First-principles data

an extra Mg atom in amorphous La2Si2O7, Fermi level at mid-gap by r²SCAN+rVV10 on r²SCAN geometries (remark: not checked against measurements; a learned potential made the glass) → ground-state charge state 2 e
zircon-type hafnium silicate, defect pair of a La-on-Hf substitution and interstitial H, lowest formation energy configuration for each q by HSE06 (remark: the supercell may bias an open shell's anisotropy; not checked against measurements) → lowest of the three principal elastic dipole components, charge +2, Fermi level pinned to the VBM (positive = lattice dilation) 24.2 eV, intermediate principal value of the force dipole tensor (elastic dipole, positive for dilation of the crystal) in the +2 charge state, EF at the valence band top 28.5 eV, largest eigenvalue of the defect force-dipole tensor at charge +2, with the Fermi level at the valence band edge (positive when the defect expands the lattice) 39.2 eV
Ni2Al3 (P-3m1), D513 structure, in shear on (11-20) along [0001], other stresses relaxed by r2SCAN (remark: the indices depend on the axes' setting, which may be turned 180° about c from the usual one) → volumetric strain at a shear strain of 19.2% 1.7 %, volumetric strain at a shear strain of 21% 1.7 %
the reaction PH3* → PH2* + H* on Al/Cu-terminated θ-CuAl2(101) by RPBE//rev-vdW-DF2 → Ea from the adsorbed reactant 0.81 eV, transition-state level on the energy profile, with the gas-phase reactant as zero 0.61 eV
amorphous In-Ga-Zn oxide (In:Ga:Zn = 1:4:1), O atom (neighbours Ga at 1.88 Å (which has 5 O), Zn at 1.95 Å (4 O), Zn at 2.00 Å (4 O), In at 2.42 Å (6 O)), defect-free, quenched sample 3 by r2SCAN (remark: not checked against measurements; a learned potential made the glass) → O 1s binding energy shift without final-state effects, relative to the O average in the defect-free film -0.37 eV
gas-phase protolysis Ni(tmeda)Cl2 + CH3CH(CH3)OH → Ni(CH3CH(CH3)O)(tmeda)Cl + HCl, tmeda: tetramethylethylenediamine by collision-limit rate theory on PBE0-D3(BJ)//ωB97X-D3(BJ) (remark: the same calculation in ωB97M-V missed its lab check on rates; no saddle was found, and the real rate may be far lower) → log10 of an upper limit on the rate constant (cm³ molecule⁻¹ s⁻¹) at 100 °C in the high-pressure limit -25.5, log10 of an upper limit on the rate constant (cm³ molecule⁻¹ s⁻¹) at 200 °C in the high-pressure limit -22.6, log10 of an upper limit on the rate constant (cm³ molecule⁻¹ s⁻¹) at 300 °C in the high-pressure limit -20.7, log10 of an upper limit on the rate constant (cm³ molecule⁻¹ s⁻¹) at 400 °C in the high-pressure limit -19.3
the reaction MoO2Br2* → MoOBr2* + O* on Mo(321) precovered with 6.3 Br per nm², 1.11 nm² cell by optB88-vdW//rev-vdW-DF2 (remark: the same calculation in rev-vdW-DF2 missed its lab check on clean surfaces' barriers; the layer rearranges into a higher form than its reference, and a lower one may exist) → Ea from the adsorbed reactant 0.52 eV, transition-state level on the energy profile, with the gas-phase reactant as zero -2.89 eV, change in transition-state energy from the clean surface, with both energies relative to the gas 3.27 eV
magnesium- and silicon-codoped wurtzite GaN, with 16.7% and 16.7% of cation sites occupied, respectively, (0001) film with εxx = εyy = +2% in the film plane, one Ga32Mg8Si8N48 SQS supercell, all dipoles reversed together via the layered hexagonal structure by HSE06 on r²SCAN+rVV10 geometries (remark: not checked against measurements) → polarisation switching barrier 439.6 meV per formula unit